Calculated properties

La6WO12 in R-3 by HSE06 hybrid DFT → Young's modulus E from the HSE06 hybrid functional 147 GPa, modulus of rigidity from HSE06 56 GPa, B0 131.7 GPa
NaYO2 in C2/c by HSE06 hybrid DFT → Young's modulus E from the HSE06 hybrid functional 158 GPa, modulus of rigidity (G) 63.7 GPa, B0 101 GPa
hafnium zirconium nitride (Hf2ZrN4) in Pnma by HSE06 hybrid DFT → Young's modulus E from the HSE06 hybrid functional 279 GPa, modulus of rigidity (G) 108.6 GPa, bulk modulus calculated with the HSE06 hybrid functional 217 GPa, polycrystalline Poisson's ratio 0.286
AsO3Sc in Pnma by HSE06 hybrid DFT → Young's modulus E from the HSE06 hybrid functional 184 GPa, modulus of rigidity (G) 72 GPa, B0 135 GPa, minimum shear modulus 52.8 GPa, fraction of the volume contraction along the least compressible direction 20.8 %
AlAsO3 in Pnma by HSE06 hybrid DFT → Young's modulus E from the HSE06 hybrid functional 269 GPa, modulus of rigidity (G) 110 GPa, B0 166 GPa, minimum shear modulus 85.5 GPa, fraction of the volume contraction along the least compressible direction 30.9 %
Bi24V2O41 in P222 by HSE06 hybrid DFT → Young's modulus E from the HSE06 hybrid functional 62 GPa, modulus of rigidity (G) 24.2 GPa, bulk modulus calculated with the HSE06 hybrid functional 49 GPa, polycrystalline Poisson's ratio 0.286
Mg3NiO4 in Pm-3m by HSE06 hybrid DFT → Young's modulus E from the HSE06 hybrid functional 311 GPa, modulus of rigidity (G) 128.7 GPa, B0 178 GPa, minimum shear modulus 114.6 GPa
ordered Hf0.25Ti0.75O2 in P2/c by HSE06 hybrid DFT → Young's modulus E from the HSE06 hybrid functional 234 GPa, modulus of rigidity from HSE06 89 GPa, bulk modulus calculated with the HSE06 hybrid functional 215 GPa, specific acoustic impedance 44.13 MRayl
lithium lanthanum molybdenum oxide (LiLa2MoO6) in P2_1/c by HSE06 hybrid DFT → Young's modulus E from the HSE06 hybrid functional 130 GPa, modulus of rigidity (G) 51 GPa, B0 99.2 GPa, minimum shear modulus 31.3 GPa
bismuth cobalt iron oxide (Bi2CoFeO6) in R3 by HSE06 hybrid DFT → Young's modulus E from the HSE06 hybrid functional 153 GPa, modulus of rigidity (G) 59.3 GPa, bulk modulus calculated with the HSE06 hybrid functional 121 GPa
zinc manganese oxide (Zn2Mn3O8) in P6_3mc by HSE06 hybrid DFT → Young's modulus E from the HSE06 hybrid functional 190 GPa, modulus of rigidity (G) 72 GPa, B0 170 GPa, vl 7.08 km/s
gamma-N4Sn3 by HSE06 hybrid DFT → Young's modulus E from the HSE06 hybrid functional 282 GPa, modulus of rigidity (G) 111.6 GPa, bulk modulus calculated with the HSE06 hybrid functional 197 GPa, polycrystalline Poisson's ratio 0.262 [expt.: shear modulus 64 GPa (γ, spinel, nanoindentation), bulk modulus 149 GPa (γ, spinel, equation of state)]